HSE predicts that Ba₅Sb₄ [Cmce] has a calculated band gap of 0.73 eV. r²SCAN predicts that NiRu₂Pt [Pmm2] has a net moment of 0.00 μB per atom. r²SCAN gives Ba₄GaO [P2₁/m] a field gradient Vzz (Ga) of -4.73 ×10²¹ V/m², a field gradient's asymmetry (Ga) of 0.42, a quadrupole coupling size (Ga) of 19.5 MHz, a highest NQR line (Ga) of 10.1 MHz, a field gradient Vzz (O) of 1.69 ×10²¹ V/m² and a field gradient's asymmetry (O) of 0.90. r²SCAN+rVV10 gives Au₄InBi₂Sb [I4/mmm] an elastic constant (C11) of 174 GPa, an elastic constant (C12) of 41.1 GPa, an elastic constant (C13) of 42.3 GPa, an elastic constant (C33) of 173 GPa, an elastic constant (C44) of 4.7 GPa and an elastic constant (C66) of 1.3 GPa. HSE predicts that LaMn7O12 [C2/m] has an electron mass in the lightest direction of 0.51 m_e, an electron mass in the heaviest direction of 1.7 m_e, an electron density of states mass of 0.58 m_e, an effective density of conduction states at 300 K of 1.1e+19 per cm³, a hole mass of 1.2 m_e and a hole mass in the lightest direction of 0.76 m_e. r²SCAN predicts that RbGaH₂AsO₄F₃ [C2/c] has a volume of 13.4 Å³ per atom. r²SCAN predicts that La6CrGe2S14 [P1] has a mean Bader basin volume (La) of 20.8 Å³, a mean Bader basin volume (Cr) of 11.7 Å³, a mean Bader basin volume (Ge) of 12.1 Å³ and a mean Bader basin volume (S) of 27.5 Å³. r²SCAN+U gives CaLaMnSnO₆ [P1] a magnetisation of 0.37 T.